Calculated properties

Crystal; Symmetry; Case; Method; Remark; Result
Ti4Co(100) slab; I4/m, No. 87; 14.0 Å film; DFT (LDA); -; electronic DOS in a window of about ±0.2 eV centered on the Fermi energy 1.353 states/eV per atom
Au5Cu; P4/mmm; (110) surface, 4.0 Å film; HISS; -; electronic DOS in a window of about ±0.2 eV centered on the Fermi energy 0.267 states/eV per atom
NbMnCoGa; -; (110) film, about 10 Å thick, with Rh for the outermost Co; DFT-r2SCAN; -; "electronic DOS in a window of about ±0.2 eV centered on the Fermi energy 0.880 states/eV per atom; spin polarization near EF -33.15 %; maximum spin magnetic moment on a single atom 3.373 μB"
IrCo2; C2/m, No. 12; -; DFT-r2SCAN; -; "electronic DOS in a window of about ±0.2 eV centered on the Fermi energy 0.787 states/eV per atom; spin polarization near EF -42.15 %; maximum spin magnetic moment on a single atom 1.954 μB"
Y3Ni2AuIn3(10-10) slab; P-62m, No. 189; 19.5 Å film; DFT-r2SCAN; doubtful; electronic DOS in a window of about ±0.2 eV centered on the Fermi energy 0.644 states/eV per atom
ScZrRuCo(110) slab; F-43m, No. 216; 11.2 Å film; DFT (LDA); -; electronic DOS in a window of about ±0.2 eV centered on the Fermi energy 0.785 states/eV per atom
Y4ZnAl3; P4/mmm; (110) surface, 10.0 Å film; r2SCAN+SOC; -; electronic DOS in a window of about ±0.2 eV centered on the Fermi energy 0.514 states/eV per atom
Pd4Te(001) slab; P-42_1c, No. 114; 8.6 Å film; DFT-HSE06; -; electronic DOS in a window of about ±0.2 eV centered on the Fermi energy 0.486 states/eV per atom
SrCuGaSi2; I-4m2; -; mBEEF; -; electronic DOS in a window of about ±0.2 eV centered on the Fermi energy 0.175 states/eV per atom
Ta2CN(110) slab; Cmc2_1, No. 36; 4.1 Å film; DFT-PBEsol; -; electronic DOS in a window of about ±0.2 eV centered on the Fermi energy 0.725 states/eV per atom
La2Pd4InAl(10-10) slab; P-3m1, No. 164; 11.7 Å film; r2SCAN+rVV10; doubtful; electronic DOS in a window of about ±0.2 eV centered on the Fermi energy 0.557 states/eV per atom
Ba2IrO4(100) slab; I4/mmm, No. 139; 6.0 Å film; DFT-HSE06; -; electronic DOS in a window of about ±0.2 eV centered on the Fermi energy 0.312 states/eV per atom